tetragonal Sc2InS4 [I41/amd], O dopant on a S site (OS), sublattice concentration 1/16 / BEEF-vdW / density of states within about 0.4 eV of the Fermi energy 0.331 states/eV per atom
NiAg2Cu3Ir [Cm] / r2SCAN / mean interatomic distance between copper and its 12 nearest neighbouring atoms 2.663 Å / mean interatomic distance between iridium and its 12 nearest neighbouring atoms 2.688 Å
CdSnS2 [P63mc] / HSE06 / theoretical band gap 1.6 eV
trigonal LaRuSbO6 [P312], (11-20) face, slab thickness = 5.3 Å / HSE06 / theoretical band gap 1.6 eV
trigonal Hf5S3Se5Te2 [P3m1], neutral Se self-interstitial (Se_i), 45-atom supercell / OFR2 / density of states within about 0.4 eV of the Fermi energy 0.256 states/eV per atom
PdIn2 [I4/mcm], (100) surface, 6.5 Å film / BLYP (remark: doubtful: it includes the strain energy of another functional's geometry) / E_surf 0.2 J/m²
hexagonal Au3Cu3Ga [P63/m], (0001) face, slab thickness = 9.0 Å / PBEsol / theoretical band gap 0.0 eV
tetragonal Y4ScAs5 [I4/m], (001) face, slab thickness = 8.5 Å / HSE06 (remark: doubtful: it includes the strain energy of another functional's geometry) / E_surf 0.7 J/m²
trigonal CsNaHgF6 [P312] / r2SCAN-L (remark: doubtful: it includes the strain energy of another functional's geometry) / heat of formation -1.8 eV/atom
TaRh6Pt5 [Cmmm], (010) surface, 17.4 Å film / r2SCAN+SOC / theoretical band gap 0.0 eV
BaPdO3 [P63mc], (10-10) surface, 19.6 Å film / LDA / theoretical min. direct gap 1.546 eV
hexagonal La3MnGa3Ge2 [P-62m] / MACE-MPA-0 (machine-learned potential) (remark: not the ground state) / bulk modulus 52 GPa
hexagonal Sr5As3 [P63/mcm], La dopant on a Sr site (LaSr) (14-fold site), sublattice concentration 1/30 / PBEsol / density of states within about 0.4 eV of the Fermi energy 0.310 states/eV per atom
orthorhombic La2HfO5 [Cmcm], Zr dopant on a La site (ZrLa), sublattice concentration 1/8 / HSE06 / ΔE_sub 1.7 eV
ilmenite NiTiO3 [R-3], Pt substituting for Ti, 1 in 8 / HSE06 / theoretical maximum bandgap in the neighbourhood of the Fermi energy 3.529 eV / theoretical HOMO-LUMO energy gap ΔE_HL 3.529 eV / total magnetic moment per cell 16 Bohr magnetons / largest local magnetic moment (spin contribution) 1.720 Bohr magnetons
rhombohedral Y3VO6 [R-3], N dopant on an O site (N_O) (site 2 of 2), sublattice concentration 1/24 / r2SCAN+D3(BJ)-ATM / total magnetic moment per cell 7 Bohr magnetons / largest local magnetic moment (spin contribution) 1.671 Bohr magnetons